| compound | case | functional | remark | result |
|---|---|---|---|---|
| thermal ALD of TiSi on Si-terminated TiSi(210) (axes b < c < a) from Ti(CH3)2Cp2, then SiH4 | doses: 10 Pa for 2 s then 100 Pa for 10 s, with 5 s purges | a mean-field microkinetic model on optB88-vdW//rev-vdW-DF2 (worse than guessing on published processes) | this model missed its lab check; growth from the precursor alone may be false; the model has no sink for the precursor's carbon, so any that stays limits growth; no growth of TiSi, with solid SiC favoured; that may be false, as this functional puts deposition too far uphill | net Si atom uptake per ALD cycle at 100 °C 0.00 atoms/nm²; net Ti atom uptake per ALD cycle at 100 °C 0.00 atoms/nm²; net Si atom uptake per ALD cycle at 200 °C 0.00 atoms/nm²; net Ti atom uptake per ALD cycle at 200 °C 0.00 atoms/nm²; net Si atom uptake per ALD cycle at 400 °C 0.021 atoms/nm²; net Ti atom uptake per ALD cycle at 400 °C 0.010 atoms/nm² |
| TiCl4/SiH3CH3 thermal ALD of TiSi2 on Si/Ti-terminated C54-TiSi2(131) (a < b < c axes) | doses: 10 Pa for 2 s then 100 Pa for 10 s, with 5 s purges | a mean-field microkinetic model on RPBE//rev-vdW-DF2 (worse than guessing on published processes) | this model missed its lab check; some by-products' volatility is assumed; saturation is unsure, as dense layers rebuild the surface; no growth of TiSi2, with solid C favoured; that may be false, as this functional puts deposition too far uphill | net Si atom uptake per ALD cycle at 100 °C 0.0050 atoms/nm²; net Ti atom uptake per ALD cycle at 100 °C 0.00 atoms/nm²; net Si atom uptake per ALD cycle at 200 °C 0.00 atoms/nm²; net Ti atom uptake per ALD cycle at 200 °C 0.00 atoms/nm²; net Si atom uptake per ALD cycle at 300 °C 0.00 atoms/nm²; net Ti atom uptake per ALD cycle at 300 °C 0.00 atoms/nm² |